Calculated properties

Within vdW-DF3-opt2, a neutral germanium-on-rhodium antisite (site 1 of 3) in Ge3 La2 Rh4 Si1 (P-4m2) (vs. pure elements, 40 atoms/cell) (remark: doubtful: it includes the strain energy of another functional's geometry) is found to have a defect formation enthalpy ΔH_f of 1.39 eV.

Within PET-OMat-S (machine-learned potential), a neutral Zn interstitial in Cd2Zn4S3Se3 (P3m1) (48-atom cell, from the pure elements) is found to have a defect formation enthalpy ΔH_f of 1.79 eV.